DFT results

We ran HSE06 band edges on the r²SCAN+rVV10 line-up on a shorted metal-ferroelectric-metal structure of Pca2_1 Hf₀.₅Zr₀.₅O₂(001) with O-terminated RuO₂(100) as top and bottom electrodes (10 cation planes thick, ordered alloy, rutile RuO2 strained to fit the film, abrupt single-domain model, polarization counted from cubic fluorite) (remark: this method missed its lab check; sensitive to spin) and found that its Φ_n (P pointing away from the interface) is 4.01 eV, its conduction-band offset from the electrode Fermi level (P toward the interface) is 2.38 eV, its hole barrier Φ_h at the interface with negative bound polarization charge is 1.73 eV and its hole barrier height for polarization directed toward the interface is 3.36 eV.